- Ca2InGa2 [Cmmm, No. 65]: r2SCAN absorption of a small sphere in water (400 to 700 nm) 22 μm²/μm³, absorption of a small sphere in water (700 to 1350 nm) 5.7 μm²/μm³
- Mg3Ni [P42/mnm, No. 136]: r2SCAN absorption of a small sphere in water (400 to 700 nm) 15 μm²/μm³, absorption of a small sphere in water (700 to 1350 nm) 6.1 μm²/μm³
- La2Rh4PtSb3 [P-4m2, No. 115]: r2SCAN absorption of a small sphere in water (400 to 700 nm) 18 μm²/μm³, absorption of a small sphere in water (700 to 1350 nm) 6.0 μm²/μm³
- La2YNi2 [Cmmm, No. 65]: r2SCAN absorption of a small sphere in water (400 to 700 nm) 16 μm²/μm³, absorption of a small sphere in water (700 to 1350 nm) 4.5 μm²/μm³
- TaPtS5 [Cmcm, No. 63]: r2SCAN+rVV10 absorption of a small sphere in water (400 to 700 nm) 11 μm²/μm³, absorption of a small sphere in water (700 to 1350 nm) 6.0 μm²/μm³
- Ca2PdCu3P4 [P-4m2, No. 115]: r2SCAN absorption of a small sphere in water (400 to 700 nm) 21 μm²/μm³, absorption of a small sphere in water (700 to 1350 nm) 8.1 μm²/μm³
- Sn6SeS5 [C2/m]: r2SCAN+rVV10 absorption of a small sphere in water (400 to 700 nm) 8.1 μm²/μm³, absorption of a small sphere in water (700 to 1350 nm) 2.5 μm²/μm³
- Co2HfGa [P4/mmm, No. 123]: r2SCAN absorption of a small sphere in water (400 to 700 nm) 8.9 μm²/μm³, absorption of a small sphere in water (700 to 1350 nm) 5.1 μm²/μm³
- LaIr2Al3 [P6/mmm, No. 191]: r2SCAN absorption of a small sphere in water (400 to 700 nm) 21 μm²/μm³, absorption of a small sphere in water (700 to 1350 nm) 6.3 μm²/μm³
- Zr3Rh4Ge2Si2 [Immm]: r2SCAN absorption of a small sphere in water (400 to 700 nm) 13 μm²/μm³, absorption of a small sphere in water (700 to 1350 nm) 4.5 μm²/μm³
- TaPt6Zn [P4/mmm, No. 123]: r2SCAN absorption of a small sphere in water (400 to 700 nm) 7.7 μm²/μm³, absorption of a small sphere in water (700 to 1350 nm) 2.8 μm²/μm³
- Ba2PdO4 [I4/mmm, No. 139]: r2SCAN absorption of a small sphere in water (400 to 700 nm) 17 μm²/μm³, absorption of a small sphere in water (700 to 1350 nm) 16 μm²/μm³